DFT results

* SrV2O6 (space group C2/m): r²SCAN mean V–neighbor distance (5 nearest neighbors) 1.845 angstrom
* monoclinic NbO8TiV2 (space group Pm): GGA-PBEsol mean V–neighbor distance (5 nearest neighbors) 1.883 angstrom